Simulation summary

formula & system & theory & remark & desorption energy of the etch product [eV] \\
\hline
GaF$_{3}$(01$\bar{1}$2) at its fivefold site & reaction Ga(DME)* + 3 F* → Ga vacancy + GaF3(DME)(g) (DME = 1,2-dimethoxyethane) at a top Ga atom (originally bonded to 5 F), 2.01 nm² surface cell & HSE06-D3(BJ)//r2SCAN+rVV10 & not checked against measurements & 4.54 \\
α-PdCl2(110) & reaction Pd(C2H5)2* → Pd vacancy + Pd(C2H5)2(g) at a top Pd atom (originally bonded to 4 Cl), 1.55 nm² cell & RPBE//r2SCAN+rVV10 & not checked against measurements; a state may be metastable & 0.37 \\
β-ZrF4(100) with one added ZrF4 unit & reaction ZrH* + 3 F* → ZrHF3(g) at the added Zr atom (originally bonded to 6 F), 1.54 nm² cell & r2SCAN+rVV10 & not checked against measurements & 1.99 \\
(001) SnF$_{4}$ & reaction Sn(CH3CN)2* + 4 F* → Sn vacancy + SnF4(CH3CN)2(g) at a top Sn atom (originally bonded to 6 F), 1.65 nm² surface cell & RPBE//r2SCAN+rVV10 & not checked against measurements; a state may be metastable & 1.27 \\
ScF$_{3}$(100) at its fivefold site & reaction Sc(acnac)3* → Sc vacancy + Sc(acnac)3(g) (acnac = 4-iminopent-2-en-2-olate) at a top Sc atom (originally bonded to 5 F), 1.62 nm² surface cell & RPBE//r2SCAN+rVV10 & not checked against measurements; a state may be metastable; crowded by its periodic images; includes a rearrangement of the surface; the vacancy's form may be peculiar to r2SCAN+rVV10 & 0.52 \\
(0001) LaF$_{3}$ & reaction La(tfac)3* → La vacancy + La(tfac)3(g) (tfac = trifluoroacetylacetonate) at a top La atom (originally bonded to 9 F), 1.33 nm² surface cell & RPBE//r2SCAN+rVV10 & not checked against measurements; a state may be metastable & -1.07 \\
(110) CuCl & reaction Cu(PEt3)2* + Cl* → Cu vacancy + CuCl(PEt3)2(g) at a top Cu atom (originally bonded to 3 Cl), 1.60 nm² surface cell & HSE06-D3(BJ)//r2SCAN+rVV10 & not checked against measurements; the whole slab distorted, so it may not be the real surface & 2.74 \\
fluorinated α-Al$_{2}$O$_{3}$(0001), θ(F) = 10.2 nm⁻² & reaction Al(SCH3)2* + F* → Al vacancy + AlF(SCH3)2(g) at a top Al atom (originally bonded to 3 F and 3 O), on a reconstructed surface, cell area 1.37 nm² & ωB97M-V//r2SCAN+rVV10 & not checked against measurements; the surface has many rebuilt forms, and lower ones may exist & 5.61 \\